Simulation summary

* O at the Σ5 (310)[001] symmetric tilt grain boundary in bcc W, interstitial, 3.15 solute atoms per nm²: PBEsol + Landauer transport (remark: the same calculation in r2SCAN missed its lab check on pure metals' clean boundaries; the solute changed the boundary's structure; may not be converged) solute-induced increase in specific grain boundary resistance 0.34 fΩ m², ASR (area-specific resistance) 1.37 fΩ m², mean electron reflectance 56.5 %, area-normalized Landauer conductance 0.4136 ×10¹⁵ S/m²
* θ-CuAl2 (211) twin boundary with Mg replacing Cu, solute coverage of 2.71 nm⁻²: LAK + Landauer transport (remark: the same calculation in r2SCAN missed its lab check on pure metals' clean boundaries; may include another fault beside the boundary; a lower, rearranged form isn't counted; may not be converged) solute-induced increase in specific grain boundary resistance 0.067 fΩ m², ASR (area-specific resistance) 1.01 fΩ m², mean electron reflectance 48.6 %, area-normalized Landauer conductance 0.4790 ×10¹⁵ S/m²
* Ag-decorated Σ3(110) twist GB in bcc-Mo, replacing Mo, 2.37 solute atoms per nm²: PBEsol + Landauer transport (remark: the same calculation in r2SCAN missed its lab check on pure metals' clean boundaries; may not be converged) solute-induced increase in specific grain boundary resistance 0.137 fΩ m², ASR (area-specific resistance) 0.878 fΩ m², mean electron reflectance 51.2 %, area-normalized Landauer conductance 0.5835 ×10¹⁵ S/m²
* cobalt replacing ruthenium at a Σ9 (221)/[1-10] symmetrical tilt grain boundary in RuAl with the CsCl structure, solute coverage of 3.75 nm⁻²: r2SCAN + Landauer transport (remark: this method missed its lab check on pure metals' clean boundaries; the functionals differ widely on the added resistance; what a magnetic solute adds depends strongly on the functional; the functionals differ on the solute's moment; may not be converged) solute-induced increase in specific grain boundary resistance 0.443 fΩ m², ASR (area-specific resistance) 1.29 fΩ m², mean electron reflectance 64.1 %, area-normalized Landauer conductance 0.4956 ×10¹⁵ S/m²